Computed values

LDA on r2SCAN+rVV10 geometries gives a wurtzite-phase Al$_{0.67}$Sc$_{0.33}$N(0001) layer between two aluminum (111) contacts held at the same potential (8 cation planes thick, ordered alloy with zigzag chains of the rarer cation, fcc Al strained to fit the film, abrupt single-domain model, with 1/3 H added for each outermost cation at its top interface, polarized toward the top interface) (remark: not checked against measurements; an electrode reconstructed; an electrode reconstructed in the reference capacitor; includes any change in the interface's reconstruction) an energy change from the stoichiometric interface (relative to H2 at 0 K, uncorrected) of -0.12 eV per H added. DD-RSH-CAM gives H substituting for O (HO) in tetragonal TiBaO$_3$ (P4mm) (site 1b, first coordination shell 2 × Ti, average site–Ti distance 2.05 Å) (remark: the perfect host is probably unstable at 0 K; this method missed its lab check on levels) an emission bandwidth at 300 K for hole capture by a center of charge 0 of 0.82 eV. r2SCAN predicts that the MnP-type NiSi (110) twin boundary with Cl in place of Si (segregant areal density 2.94 nm^-2) has a minimum Cl–Ni separation of 2.30 Å, a minimum Cl–Si separation of 2.85 Å, a Bader-analysis charge state of the chlorine solute (negative = electrons gained) of -0.58 e and an expansion normal to the boundary relative to the clean boundary of 0.19 Å. HSE06 on r2SCAN geometries predicts that an In atom (neighbours O at 2.04, 2.09, 2.10, 2.14 and 2.56 Å; nearest metal In at 3.30 Å; 5.32 Å from the defect) at an O vacancy (charge +1; the missing O was bonded to 2 In and 2 Zn; nearest metals In at 1.9 Å, Zn at 2.1 Å, In at 2.4 Å, Zn at 2.5 Å and Zn at 3.5 Å) in amorphous In-Ga-Zn oxide (In:Ga:Zn = 2:1:3) (remark: a learned potential made the glass; this form is never the stable one in HSE06) has a s-like net spin within the atom's PAW radius of 0.002 electrons, a spin-up minus spin-down p occupancy of the atom's PAW sphere of 0.002 electrons and a net spin of d character in the atom's projector augmented-wave sphere of 0.002 electrons. r2SCAN+rVV10 gives a C atom (bonded to 3 H and O) of intact adsorbed MeOH on Ir(111)-(2×2)-O (θ = 1/4, fcc sites) (coverage 0.98 × 10¹⁴ cm⁻²) a C-H bond distance of 1.09 Å, a C-O bond distance of 1.45 Å and a perpendicular height above the outermost heavy atom of the adsorbate-free substrate of 1.9 Å. harmonic transition-state theory on RPBE//rev-vdW-DF2 gives the reaction CHNH* → CH* + NH* on Al/Ir-terminated IrAl(110) a 200 °C forward rate constant, log10(k/s⁻¹) of -0.5, a 300 °C forward rate constant, log10(k/s⁻¹) of 1.9, a 400 °C forward rate constant, log10(k/s⁻¹) of 3.6 and a log10 of the backward rate constant in site⁻¹ s⁻¹ at 300 °C and unit coverages of 3.4. HSE06 + Boltzmann transport with a constant mean free path predicts that NaCl-type ScSb (geometry optimized at the r²SCAN level) (remark: the same calculation in r2SCAN missed its lab check; without dispersion, so weakly bound layers or chains may lie too far apart; the mean Hall coefficient's sign depends on the scattering that is assumed) has an ordinary R$_H$ at 295 K (low-field limit, negative if electron-like) of -6.53 ×10⁻¹⁰ m³/C. transition-state theory on optB88-vdW//r2SCAN+rVV10 gives the reaction Ru(chd)(CO)3 → C9H7O3Ru* + H* (by C-H scission, on the surface's metal atoms; Ru(chd)(CO)3 = tricarbonyl(1,3-cyclohexadiene)ruthenium) at a full inhibitor layer of bis(dimethylamino)dimethylsilane (bound by SiMe2(NMe2)2 → SiC4H12N* + C2H6N*; 1.1 per nm²), less one molecule per cell, on pristine TiN(100) (lateral cell area 1.78 nm², under 10 Pa of gas) (remark: not checked against measurements; no saddle was found; the products lie above the transition state; with estimated vibrations) a log10 of the reaction probability at 250 °C of -2.6. RPBE//r2SCAN+rVV10 predicts that the reaction C5H5* + H* → CpH (ligand's removal by adsorbed hydrogen; following CpH → C5H5* + H*) on bare Rh(111) facet (slab model with a 0.99 nm² lateral cell) (remark: not checked against measurements; its electronic state is in doubt; r2SCAN+rVV10's magnetism here may be an artefact) has a reaction energy with products at infinite separation of 1.27 eV, a ΔE$_r$ to the adsorbed product state, prior to desorption of 0.55 eV and an energy required to desorb the gaseous product of 0.71 eV. HSE06 predicts that the Sn–vacancy pair (SnSi–VSi) in Si (lowest formation energy configuration for each q) (remark: the spin is unsure) has a relaxation volume ΔV$_{rel}$ of the 0 charge state of -10.9 Å³, a rate of change of formation energy with (001) in-plane biaxial tensile strain at charge 0 of 84 meV/%, a lowest slope of formation energy vs. tensile strain among defect orientations, uniaxial stress along [110], charge 0 of -24 meV/% and a rate of change of the formation energy with uniaxial-stress tensile strain along [110], q = 0, highest value over orientations of 103 meV/%. B3LYP-D4/C-PCM with no outer waters gives aqueous [Ni(CN)(H2O)5]⁺ (octahedral, triplet, ligand bound by 1 C; ligand, in any protonation state: cyanide) a Ni–ligand bond length (C donor) of 2.025 Å, a minimum Ni–O(H2O) bond distance of 2.116 Å and a greatest nickel–oxygen bond length to an aqua ligand of 2.126 Å. RPBE//r2SCAN+rVV10 gives the reaction SiMe2Cl2 → SiC2H6* + Cl* + Cl* (in which further bonds part too; SiMe2Cl2 = dichlorodimethylsilane) on bare W(110) (1.13 nm² cell) (remark: r2SCAN+rVV10 missed its lab check on barriers) an activation barrier relative to the adsorbed state of 0.55 eV and a TS energy relative to separated reactants of 0.95 eV. scalar-relativistic Hartree-Fock predicts that an isolated O⁰–Tc⁰ atom pair (zero of energy at infinitely separated atoms, lowest electronic state obtained) (remark: not checked against measurements) has a two-body interaction energy at 0.15 Å separation of 11257.2 eV, a two-body interaction energy at 0.2 Å separation of 6611.6 eV, a two-body interaction energy at 0.25 Å separation of 4144.4 eV, a two-body interaction energy at 0.3 Å separation of 2704.0 eV, a two-body interaction energy at 0.35 Å separation of 1835.9 eV and a two-body interaction energy at 0.4 Å separation of 1294.9 eV. PBEsol on r2SCAN+rVV10 geometries gives a free-standing (101) film of 8 cation layers cut from polar orthorhombic (Pca21) HfO2 (polar axis c, with 3 HCl taken up on each face per 36 Å² cell, faces named by its polarization as cut) (remark: not checked against measurements; the film left that phase as it relaxed, and what it became depends on the search) a slab energy in excess of the bulk crystal and free HCl at 0 K, divided by the total area of both surfaces of -0.139 J/m^2, a ΔE vs. bulk m-phase (P21/c) and free HCl at 0 K of 20.6 meV per cation and a mean HCl uptake energy per molecule, relative to the adsorbate-free film (negative if downhill) of -1.597 eV. PBEsol gives interstitial oxygen impurity at the Σ5 (310)[001] symmetric tilt grain boundary of CsCl-type RuAl (one segregated atom for every 0.84 nm² of boundary) (remark: not checked against measurements) a Rice-Wang change in cleavage work per impurity atom (negative when embrittling), impurity at its minimum-energy site on either cleaved surface of -0.86 eV. optB88-vdW//PBE0-D3(BJ) gives the gas-phase reaction AlCpCl2 → AlCpCl + Cl (remark: not checked against measurements) a reaction enthalpy at 298 K of 448.9 kJ mol⁻¹.